First-principles data

B interstitial at the coincidence-site interface between Si-terminated CoSi₂(111) and Ta-terminated WC-type TaN(0001), most stable interstitial site, one solute atom per 0.86 nm², matched at 7:12 surface cells, rotated by 10.9°, TaN strained by -2.2% and -2.2%; r2SCAN meta-GGA (remark: not checked against measurements; an idealized interface, with no sites tried inside the TaN; it's nearly two separate defects in one place); segregation energy from its most stable form, which pushes one Co off its site into an interstice, in bulk CoSi2 (negative if bound) -1.02 eV